Calculated properties

| Crystal | System | Method | Remark | Stable charge state at the VBM of 4H-SiC [e] | q at EF = E_CBM (4H-SiC) [e] |
|---|---|---|---|---|---|
| substitutional Si on the C site near the interface of nitrided SiO₂ on 4H-SiC(112̄0) | in 4H-SiC, 2.1 Å from interface 2, site coordinated by 4 Si | HSE06 hybrid DFT | one site in one model; shallow levels aren't counted | 2 | 0.00 |